First-principles data

Compound  Space group  Method  Remark  Result
CuAu-ordered InGaP<sub>2</sub>  -  PBEsol+D3  -  B<sub>0</sub> 79 GPa
Sn<sub>2</sub>GeSi<sub>21</sub>  Cm  SCAN  doubtful: it includes the strain energy of another functional's geometry  formation energy from the elements 0.08 eV/atom